Simulation summary

Formula  System  Method  Remark  Result
(111) surface of silicon with every outermost atom terminated by a single hydrogen atom  etch step (*Si)SiHF2 + HCl(g) → *SiH + SiHClF2(g) (HCl breaking the last Si-Si back bond), simulation cell of 1.15 nm²  r²SCAN+rVV10  -  difference in outward supercell dipole between the transition state and the starting surface (TS minus surface) -0.15 e Å; Hirshfeld charge of the reacting Cl in the TS -0.14 e; Hirshfeld charge of the reacting H in the TS -0.01 e; change in perpendicular dipole moment per cell from the starting surface to the end of the step (positive towards the vacuum, any evolved gas removed) 0.16 e Å
reaction Al(CH3)* + H* → Al* + CH4* on Al-terminated θ-CuAl2(001)  -  harmonic transition-state theory on RPBE//rev-vdW-DF2  a lower minimum lies just before the saddle  common logarithm of the rate constant of the forward reaction in s⁻¹ per site, at 200 °C and unit coverages -3.1; common logarithm of the rate constant of the forward reaction in s⁻¹ per site, at 300 °C and unit coverages -0.4; common logarithm of the rate constant of the forward reaction in s⁻¹ per site, at 400 °C and unit coverages 1.4